Calculated properties

| compound | space group | functional | remark | energy of mixing ΔE_mix (reference states: WO3 and WSe3, both in space group Pm-3m) [meV atom⁻¹] |
|---|---|---|---|---|
| tetragonal W2Se5O | I4/mmm | PBEsol | doubtful: the cell and its end members may not have kept one structure | 52.00 |